DFT results

Compound & Symmetry & Case & Method & Surface energy σ [J/m²] \\
\hline
Ru3Al2Si & Cmmm & (131) surface & r2SCAN & 2.37 \\
rhombohedral Ir2Te3Se3(3-2-12) surface & R-3 & - & r²SCAN+rVV10 & 0.19 \\
orthorhombic La3Pd4Sb4(107) surface & Immm & - & r2SCAN & 0.76 \\
triclinic Ni3IrAs4Se4(010) surface & P1 & - & r2SCAN & 0.63 \\